Simulation summary

| Formula | Space group | System | Theory | Remark | Electron effective mass [electron masses] | experiment |
|---|---|---|---|---|---|---|
| SrBaF4 | P4/mmm, no. 123 | - | LDA | - | 0.53 | - |
| monoclinic HfO2 | P21/c | +3% uniaxial strain along [010] | vdW-DF-cx | - | 1.14 | - |
| Ti3SiO8 | P2/m, no. 10 | (001) biaxial strain, ε∥ = -3.6%, ε⊥ = 0 | GFN1-xTB (tight binding) | - | 1.39 | - |
| cubic BaTiO3 | Pm-3m, no. 221 | -1% strain applied along the [001] axis | PBEsol | - | 0.55 | unstrained BaTiO3 (P4mm): electron mass 6.5 m_e |
| BaPbHf2O6 | P4/mmm, no. 123 | [100]–[001] shear strain: +3.6% | PBEsol | - | 0.85 | - |
| HfSi5N8 | Pm, no. 6 | - | GFN1-xTB (tight binding) | doubtful | 6.01 | - |
| Sc2TaVO8 | I-4 | +3% biaxial strain in the (001) plane | r2SCAN | doubtful | 4.06 | - |
| alpha-PbO | P4/nmm | - | rev-vdW-DF2 | - | 0.33 | - |
| MgZnO2 | Pmn2_1, no. 31 | under biaxial strain of +2% in the (001) plane | PBEsol | - | 0.26 | - |
| NaLaTi2O6 | P4/mmm, no. 123 | - | PBE | - | 0.61 | - |
| LuInGa2O6 | R3, no. 146 | - | PBEsol | - | 0.25 | - |
| Cs2SnPbCl6 | P4/mmm, no. 123 | - | optB88-vdW | - | 0.24 | - |
| In2AlP2As | Imm2 | -3% uniaxial strain along [010] | PBE | - | 0.09 | - |
| SiP2O7 | P6_3/m, no. 176 | under biaxial strain of -1% in the (0001) plane | PBEsol | - | 0.54 | - |
| AsSbSe3 | R3m | - | PBE+D3(BJ) | doubtful: the gap is so narrow that the bands may be inverted | 0.15 | - |
| hexagonal BN | - | uniaxially strained by -3% along [11-20], zero transverse strain | GFN1-xTB (tight binding) | - | 0.70 | - |
| Ruddlesden–Popper Na2La2Ti3O10 | - | under 2 GPa pressure | r2SCAN+rVV10 | - | 0.62 | - |
| GaAs | F-43m, no. 216 | fixed GaP cell | WC | - | 0.30 | unstrained GaAs (zinc blende, F-43m): electron mass 0.067 m_e (0 K) |
| YAlGa2N4 | I-4, no. 82 | -0.8% strain applied along the [001] axis | mBJ | - | 0.32 | - |
| Ag4OS | P-43m, no. 215 | - | revPBE | - | 0.40 | - |
| InAl2Sb3 | P3m1, no. 156 | under 4.5 GPa pressure | PBEsol | - | 0.32 | - |
| GeC3O8 | C2 | +4.5% biaxial strain in the (001) plane | GLLB-SC | - | 0.97 | - |
| 21R-SiC | - | +3% strain applied along the [1-100] axis | PBEsol | - | 0.41 | unstrained SiC (α, wurtzite, P63mc): electron mass 0.6 m_e |
| Tl3ClBr2 | P-6m2 | - | optB86b-vdW | - | 0.25 | - |
| GaAlB2N4 | Cm, no. 8 | - | PBEsol | doubtful | 0.73 | - |
| SrAl2ZrO6 | I-42m, no. 121 | fixed BaAl2ZrO6 cell | PBEsol | - | 1.40 | - |
| Ca4P2O | I4/mmm, no. 139 | under biaxial strain of +2.25% in the (110) plane | PBE | - | 0.29 | - |
| TiSn2S4Se2 | - | two-dimensional (2D) nanosheet | WC | doubtful: the gap is so narrow that the bands may be inverted | 0.78 | - |
| LiBPbO4 | I-4 | - | LDA | - | 0.60 | - |
| CdZn2S2Se | Imm2, no. 44 | - | GLLB-SC | - | 0.16 | - |
| InGaO3 | R3c, no. 161 | under biaxial strain of -3% in the (0001) plane | GLLB-SC | - | 0.25 | - |
| Sn2Ge2SeTe3 | Cm | +0.8% uniaxial strain along [001] | PBE | - | 0.18 | - |